alpha-quartz silicon(IV) oxide
functional: DFT-PBEsol
E − E(C2/c): -1.10 meV per atom